Simulation summary

Crystal & Symmetry & Case & experiment & Method & Remark & Surface energy γ [J/m^2] \\
\hline
B2 cobalt aluminide (110) surface & - & 6.0 Å thick film & - & EAM (force field) & - & 2.8 \\
RuCuAl2 (110) surface & Cmme & 6.4 Å thick film & - & r2SCAN & doubtful: it includes the strain energy of another functional's geometry & 1.8 \\
TaNbC2 & P-6m2 & (11-20) surface, 5.5 Å film & - & SevenNet-0 (machine-learned potential) & - & 2.0 \\
bcc molybdenum (111) surface & - & 5.4 Å thick film & Mo (bcc, Im-3m): mean surface energy 2.2 J/m² & PBEsol & - & 3.4 \\
Cu3Se2 (100) surface & P-421m & 6.4 Å thick film & - & r2SCAN & doubtful: it includes the strain energy of another functional's geometry & 1.1 \\
clausthalite (lead selenide) & - & (110)-oriented surface, 4.4 Å thick film & - & PBE & - & 0.2 \\
fcc aluminum (111) surface & - & 9.3 Å thick film & Al (Fm-3m): mean surface energy 0.98 J/m² (crystal-vapor) & LDA & doubtful: it includes the strain energy of another functional's geometry & 1.0 \\
ZrMoP2 (11-20) surface & P-6m2 & 9.9 Å thick film & - & PBEsol & - & 2.3 \\
Na2CdCl4 (010) surface & Pbam & 11.8 Å thick film & - & PET-MAD-S 1.6 (machine-learned potential) & - & 0.3 \\
TiMoC2 (11-20) surface & R-3m & 7.6 Å thick film & - & LDA & doubtful: it includes the strain energy of another functional's geometry & 3.5 \\
WPb2 (0001) surface & P6222 & 5.1 Å thick film & - & PBE & - & 0.4 \\
HfTiSi4 (001) surface & P2/c & 8.4 Å thick film & - & PET-OMAD-S (machine-learned potential) & - & 2.3 \\
TaWMo (010) surface & Fmm2 & 9.1 Å thick film & - & PBEsol & - & 3.1 \\
Ga5P3As2 (11-20) surface & R3m & 7.9 Å thick film & - & PBE & - & 0.6 \\
beta-Si3N4 & P63/m & (0001) surface, 4.4 Å film & Si3N4 (phase not stated): mean surface energy 1.8 J/m² (clean powder) & SevenNet-0 (machine-learned potential) & - & 2.7 \\
SrSnN2 (100) surface & P4/nmm & 8.0 Å thick film & - & SevenNet-0+D3(BJ) (machine-learned potential) & - & 1.0 \\
HfZrN2 (010) surface & C2/m & 4.8 Å thick film & - & r2SCAN & doubtful: it includes the strain energy of another functional's geometry & 2.6 \\
LaNiSi (110) surface & I41md & 4.4 Å thick film & - & PW91 & doubtful: it includes the strain energy of another functional's geometry & 1.3 \\
CoNiCuAl3 (010) surface & Amm2 & 4.1 Å thick film & - & SevenNet-l3i5 (machine-learned potential) & - & 1.4 \\
Ni2AsBi & P-6m2 & (11-20) surface, 7.6 Å film & - & PBEsol & - & 0.9 \\
HfTiC2 & Pmmn & (010) surface, 9.1 Å film & - & PET-OMAD-S (machine-learned potential) & - & 1.9 \\
TiNbO4 (010) surface & Cmmm & 6.8 Å thick film & - & PBEsol & - & 0.6 \\
zirconium titanate (ZrTiO4) & Pmn21 & (100)-oriented surface, 5.8 Å thick film & - & rigid-ion Morse (force field) & - & 0.6 \\
zinc-blende InP & F-43m & (110) surface, 8.3 Å film & surface energy 0.86 J/m² ((110) face, fracture surface energy) & LDA & doubtful: it includes the strain energy of another functional's geometry & 0.8 \\
IrPtSi2 & Pmc21 & (010) surface, 18.2 Å film & - & LDA & doubtful: it includes the strain energy of another functional's geometry & 2.6 \\
face-centered cubic silver (001) surface & - & 8.3 Å thick film & Ag (Fm-3m): mean surface energy 1.14 J/m² & SCC-DFTB (tight binding) & - & 1.2 \\
ZrRuN2 (11-20) surface & R-3m & 6.6 Å thick film & - & PET-OMat-S+D3(BJ) (machine-learned potential) & - & 3.1 \\
w-boron nitride (11-20) surface & P63mc & 12.8 Å thick film & - & PBEsol & doubtful: it includes the strain energy of another functional's geometry & 2.5 \\
PdNiSi2 (110) surface & P4mm & 9.1 Å thick film & - & PET-OMat-S (machine-learned potential) & - & 0.7 \\
CoNiSi4 & P4/mmm & (101) surface, 9.2 Å film & - & PET-OMat-S (machine-learned potential) & - & 1.3 \\
silica (SiO2) & Pna21 & (010)-oriented surface, 14.3 Å thick film & SiO2 (phase not stated): mean surface energy 0.307 J/m² (silica) & PBE & - & 1.9 \\
diniobium carbide (Nb2C) & P-3m1 & (10-10)-oriented surface, 5.4 Å thick film & - & revPBE & doubtful: it includes the strain energy of another functional's geometry & 3.0 \\